{"formula": "orthorhombic La6Au2Al", "sg": "Immm", "xc": "r2SCAN", "density of states at the Fermi energy including spin-orbit interaction [per eV per atom]": 1.13}
{"formula": "L12 Ni3Pt", "sg": "Pm-3m", "xc": "r2SCAN", "density of states at the Fermi energy including spin-orbit interaction [per eV per atom]": 1.29, "cohesion energy calculated with SO coupling [eV atom⁻¹]": 4.80}
{"formula": "orthorhombic Hf2Co2Al", "sg": "Immm", "xc": "r2SCAN", "density of states at the Fermi energy including spin-orbit interaction [per eV per atom]": 0.54, "cohesion energy calculated with SO coupling [eV atom⁻¹]": 5.39}
{"formula": "monoclinic Zr2PtGe2", "sg": "C2/m", "xc": "r2SCAN", "density of states at the Fermi energy including spin-orbit interaction [per eV per atom]": 0.34}
{"formula": "orthorhombic Pr3Tl5", "sg": "Cmcm", "xc": "r2SCAN", "density of states at the Fermi energy including spin-orbit interaction [per eV per atom]": 0.52}
{"formula": "orthorhombic Nd2Zn5Pb", "sg": "Cmcm", "xc": "r2SCAN", "density of states at the Fermi energy including spin-orbit interaction [per eV per atom]": 0.40}
{"formula": "Sc5Au", "sg": "C2/m", "xc": "r2SCAN", "density of states at the Fermi energy including spin-orbit interaction [per eV per atom]": 0.89}
{"formula": "hexagonal BaAg6Sn4", "sg": "P-6m2", "xc": "r2SCAN", "density of states at the Fermi energy including spin-orbit interaction [per eV per atom]": 0.42}
{"formula": "hexagonal Ca2Pt6Ge3", "sg": "P-62m", "xc": "r2SCAN", "density of states at the Fermi energy including spin-orbit interaction [per eV per atom]": 0.38}
{"formula": "monoclinic Y4CuTeSe2", "sg": "P2/m", "xc": "r2SCAN+rVV10", "density of states at the Fermi energy including spin-orbit interaction [per eV per atom]": 0.57}
{"formula": "trigonal TaHS", "sg": "P-3m1", "xc": "r2SCAN+rVV10", "density of states at the Fermi energy including spin-orbit interaction [per eV per atom]": 0.12, "cohesion energy calculated with SO coupling [eV atom⁻¹]": 5.19}
{"formula": "hexagonal La6PtBi2", "sg": "P-62m", "xc": "r2SCAN+rVV10", "density of states at the Fermi energy including spin-orbit interaction [per eV per atom]": 0.74}
{"formula": "Ho6Ni2Sn", "sg": "Immm", "xc": "r2SCAN", "density of states at the Fermi energy including spin-orbit interaction [per eV per atom]": 0.82}
{"formula": "HfRh4Zn2Si", "sg": "P4/mmm", "xc": "r2SCAN", "density of states at the Fermi energy including spin-orbit interaction [per eV per atom]": 0.20, "cohesion energy calculated with SO coupling [eV atom⁻¹]": 5.16}
{"formula": "Ba3YSb2O9", "sg": "P-3m1", "xc": "r2SCAN", "density of states at the Fermi energy including spin-orbit interaction [per eV per atom]": 0.09}
{"formula": "tetragonal Sc4AuGa3", "sg": "P4/mmm", "xc": "r2SCAN", "density of states at the Fermi energy including spin-orbit interaction [per eV per atom]": 0.52}
{"formula": "monoclinic NiRu2Ir6", "sg": "C2/m", "xc": "r2SCAN", "density of states at the Fermi energy including spin-orbit interaction [per eV per atom]": 0.90, "cohesion energy calculated with SO coupling [eV atom⁻¹]": 6.14}
{"formula": "monoclinic Hf2TiFe2Pd2As4", "sg": "Pm", "xc": "r2SCAN", "density of states at the Fermi energy including spin-orbit interaction [per eV per atom]": 0.18}
{"formula": "tetragonal La2Ni2Sb", "sg": "P4/mbm", "xc": "r2SCAN", "density of states at the Fermi energy including spin-orbit interaction [per eV per atom]": 0.74}
{"formula": "monoclinic La3Zr2TaN6", "sg": "C2/m", "xc": "r2SCAN", "density of states at the Fermi energy including spin-orbit interaction [per eV per atom]": 0.30, "cohesion energy calculated with SO coupling [eV atom⁻¹]": 6.56}
{"formula": "AgHf4S8", "sg": "F-43m", "xc": "r2SCAN", "density of states at the Fermi energy including spin-orbit interaction [per eV per atom]": 0.29}
{"formula": "tetragonal La2Ir3ZnAl4", "sg": "P-4m2", "xc": "r2SCAN", "density of states at the Fermi energy including spin-orbit interaction [per eV per atom]": 0.68, "cohesion energy calculated with SO coupling [eV atom⁻¹]": 5.06}
{"formula": "orthorhombic La4NTeSe2", "sg": "Cmcm", "xc": "r2SCAN+rVV10", "density of states at the Fermi energy including spin-orbit interaction [per eV per atom]": 0.68}
{"formula": "tetragonal Y5Te", "sg": "P4/mmm", "xc": "r2SCAN", "density of states at the Fermi energy including spin-orbit interaction [per eV per atom]": 0.82}
{"formula": "rhombohedral Pt3Ag", "sg": "R-3m", "xc": "r2SCAN", "density of states at the Fermi energy including spin-orbit interaction [per eV per atom]": 1.05}
{"formula": "monoclinic TlIn2PaSe4", "sg": "P2/m", "xc": "r2SCAN+rVV10", "density of states at the Fermi energy including spin-orbit interaction [per eV per atom]": 0.41}
{"formula": "monoclinic Ba2Pt6InGe", "sg": "C2/m", "xc": "r2SCAN", "density of states at the Fermi energy including spin-orbit interaction [per eV per atom]": 0.37}
{"formula": "monoclinic Rb2U3Po6", "sg": "C2/m", "xc": "r2SCAN+rVV10", "density of states at the Fermi energy including spin-orbit interaction [per eV per atom]": 0.35}
{"formula": "orthorhombic SrSbS3", "sg": "Pnma", "xc": "r2SCAN", "density of states at the Fermi energy including spin-orbit interaction [per eV per atom]": 0.25}
{"formula": "orthorhombic PdPtAg4", "sg": "Pmmm", "xc": "r2SCAN", "density of states at the Fermi energy including spin-orbit interaction [per eV per atom]": 0.29}
{"formula": "tetragonal TaWMo6", "sg": "P4/mmm", "xc": "r2SCAN", "density of states at the Fermi energy including spin-orbit interaction [per eV per atom]": 0.41}
{"formula": "monoclinic Hf3Zr2Si4", "sg": "P21/c", "xc": "r2SCAN", "density of states at the Fermi energy including spin-orbit interaction [per eV per atom]": 0.49, "cohesion energy calculated with SO coupling [eV atom⁻¹]": 6.23}